Simulation summary

Q: What does HSE06 on r2SCAN geometries give for an In atom (bonded to 6 O at 2.16 to 2.41 Å) in a-InGaZnO (In:Ga:Zn = 4:1:1) (quenched sample no. 5, free of defects) (remark: such values missed their lab check, which had only other elements; a learned potential made the glass)?
A: The C_Q (e²qQ/h) of ¹¹⁵In is 282 MHz.

Task: estimate the r²SCAN result for an In atom (bonded to 5 O; 2.75 Å from the defect) at interstitial H (charge +1; as a hydroxyl; nearest metals Zn at 2.4 Å, Zn at 2.5 Å, Zn at 2.6 Å, In at 2.7 Å and Zn at 3.0 Å) in amorphous In-Zn oxide (In:Zn = 1:2) (remark: such values missed their lab check, which had only other elements; a learned potential made the glass).
Answer: C_Q (e²qQ/h) of ¹¹⁵In 178 MHz and quadrupolar asymmetry 0.66

Task: estimate the r²SCAN result for an In atom (bonded to 5 O and 1 H; to 6 O without the defect; 1.91 Å from the defect) at an O vacancy with one H 3.6 Å away (charge -1; as H on metal; the missing O was bonded to 2 In and 1 Zn; the metals nearest to the vacant site are In at 1.6 Å, In at 2.1 Å, In at 2.2 Å, Zn at 2.6 Å and Zn at 3.1 Å) in a-InGaZnO (In:Ga:Zn = 3:1:1) (remark: such values missed their lab check, which had only other elements; a learned potential made the glass; it may ionize in a larger cell; metals trap two of the electrons, and in HSE06 such forms are almost never as stable as charge +1).
Answer: C_Q (e²qQ/h) of ¹¹⁵In 285 MHz and quadrupolar asymmetry 0.35

Task: estimate the HSE06 on r2SCAN geometries result for an In atom (bonded to 6 O at 2.11 to 2.32 Å) in amorphous In-Ga-Zn oxide (In:Ga:Zn = 1:1:2) (defect-free, quenched sample 7) (remark: such values missed their lab check, which had only other elements; a learned potential made the glass).
Answer: C_Q (e²qQ/h) of ¹¹⁵In 208 MHz

Task: estimate the LAK on r2SCAN geometries result for an In atom (bonded to 5 O; 3.68 Å from the defect) at an O vacancy holding one H (charge -1; as H on metal; the missing O was bonded to 2 In and 1 Ga; nearest metals Ga at 1.6 Å, In at 1.6 Å, In at 2.8 Å, Ga at 3.2 Å and Zn at 3.5 Å) in a-InGaZnO (In:Ga:Zn = 2:1:2) (remark: such values missed their lab check, which had only other elements; a learned potential made the glass; it may ionize in a larger cell; metals trap two of the electrons, and in HSE06 such forms are almost never as stable as charge +1).
Answer: C_Q (e²qQ/h) of ¹¹⁵In -379 MHz

Q: What does LAK on r2SCAN geometries give for an In atom (bonded to 6 O; 2.57 Å from the defect) at interstitial H (charge -1; as a hydroxyl; nearest metals Zn at 2.2 Å, In at 2.3 Å, In at 2.6 Å, In at 2.8 Å and In at 3.4 Å) in amorphous In-Zn oxide (In:Zn = 5:1) (remark: such values missed their lab check, which had only other elements; a learned potential made the glass; it may ionize in a larger cell; metals trap two of the electrons, and in HSE06 such forms are almost never as stable as charge +1)?
A: The C_Q (e²qQ/h) of ¹¹⁵In is 233 MHz.

Q: What does HSE06 on r2SCAN geometries give for an In atom (bonded to 6 O at 2.06 to 2.31 Å) in a-In2O3 (quenched sample no. 5, free of defects) (remark: such values missed their lab check, which had only other elements; a learned potential made the glass)?
A: The C_Q (e²qQ/h) of ¹¹⁵In is 149 MHz.

Task: estimate the HSE06 on r2SCAN geometries result for an In atom (bonded to 6 O at 2.11 to 2.55 Å) in amorphous In-Ga-Zn oxide (In:Ga:Zn = 1:4:1) (defect-free, quenched sample 5) (remark: such values missed their lab check, which had only other elements; a learned potential made the glass).
Answer: C_Q (e²qQ/h) of ¹¹⁵In 170 MHz

Q: What does r²SCAN give for an In atom (bonded to 5 O at 2.11 to 2.24 Å) in amorphous In-Ga oxide (In:Ga = 1:1) (defect-free, quenched sample 7) (remark: such values missed their lab check, which had only other elements; a learned potential made the glass)?
A: The C_Q (e²qQ/h) of ¹¹⁵In is 238 MHz and the quadrupolar asymmetry is 0.30.

Q: What does r²SCAN give for an In atom (neighbours O at 2.24, 2.24, 2.26, 2.28, 2.31 and 2.36 Å; H at 1.91 Å; nearest metal Ga at 3.33 Å; 1.91 Å from the defect) at an O vacancy holding one H (charge +1; as H on metal; the missing O was bonded to 4 In; nearest metals In at 2.0 Å, In at 2.3 Å, In at 2.4 Å, In at 2.5 Å and In at 3.3 Å) in a-In-Ga-O (cation ratio In:Ga = 2:1) (remark: such values missed their lab check, which had only other elements; a learned potential made the glass; includes a lasting rearrangement of the glass; the sign means little, as η is near 1)?
A: The C_Q (e²qQ/h) of ¹¹⁵In is -123 MHz and the quadrupolar asymmetry is 0.91.

Q: What does LAK on r2SCAN geometries give for an In atom (bonded to 6 O; 3.51 Å from the defect) at an O vacancy holding one H (charge +1; as H on metal; the missing O was bonded to 1 In, 1 Ga and 2 Zn; nearest metals Ga at 1.9 Å, Zn at 2.3 Å, In at 2.5 Å, Zn at 2.6 Å and Ga at 3.2 Å) in a-InGaZnO (In:Ga:Zn = 3:2:1) (remark: such values missed their lab check, which had only other elements; a learned potential made the glass; includes a lasting rearrangement of the glass)?
A: The C_Q (e²qQ/h) of ¹¹⁵In is 104 MHz.

Q: What does r²SCAN give for an In atom (bonded to 5 O at 2.09 to 2.18 Å) in a-In-Zn-O (cation ratio In:Zn = 2:1) (quenched sample no. 3, free of defects) (remark: such values missed their lab check, which had only other elements; a learned potential made the glass)?
A: The C_Q (e²qQ/h) of ¹¹⁵In is -145 MHz and the quadrupolar asymmetry is 0.35.

Q: What does HSE06 on r2SCAN geometries give for an In atom (bonded to 5 O and 1 H; to 6 O without the defect; 2.06 Å from the defect) at an O vacancy holding two H (charge 0; as two H on metals; the missing O was bonded to 4 In; nearest metals In at 2.2 Å, In at 2.3 Å, In at 2.4 Å, In at 2.8 Å and Zn at 3.0 Å) in a-InGaZnO (In:Ga:Zn = 2:1:3) (remark: such values missed their lab check, which had only other elements; a learned potential made the glass)?
A: The C_Q (e²qQ/h) of ¹¹⁵In is -252 MHz.

Q: What does LAK on r2SCAN geometries give for an In atom (neighbours O at 2.13, 2.14, 2.16, 2.19, 2.19 and 2.62 Å; nearest metal Ga at 3.04 Å; 1.94 Å from the defect) at an O vacancy (charge +2; the missing O was bonded to 1 In and 2 Ga; nearest metals In at 1.9 Å, Ga at 2.5 Å, Ga at 2.6 Å, Ga at 3.0 Å and Ga at 3.3 Å) in a-InGaZnO (In:Ga:Zn = 2:3:1) (remark: such values missed their lab check, which had only other elements; a learned potential made the glass)?
A: The C_Q (e²qQ/h) of ¹¹⁵In is 306 MHz and the quadrupolar asymmetry is 0.24.

Q: What does HSE06 on r2SCAN geometries give for an In atom (bonded to 6 O at 2.08 to 2.56 Å) in a-In-Ga-O (cation ratio In:Ga = 3:1) (quenched sample no. 6, free of defects) (remark: such values missed their lab check, which had only other elements; a learned potential made the glass; the sign means little, as η is near 1)?
A: The C_Q (e²qQ/h) of ¹¹⁵In is -182 MHz.

Q: What does LAK on r2SCAN geometries give for an In atom (bonded to 6 O; 3.84 Å from the defect) at an O vacancy with one H 2.7 Å away (charge -1; as H on metal; the missing O was bonded to 3 In; the metals nearest to the vacant site are Ga at 1.6 Å, In at 2.1 Å, In at 2.1 Å, In at 2.2 Å and In at 3.9 Å) in a-InGaZnO (In:Ga:Zn = 10:1:1) (remark: such values missed their lab check, which had only other elements; a learned potential made the glass; it may ionize in a larger cell; metals trap two of the electrons, and in HSE06 such forms are almost never as stable as charge +1)?
A: The C_Q (e²qQ/h) of ¹¹⁵In is 172 MHz.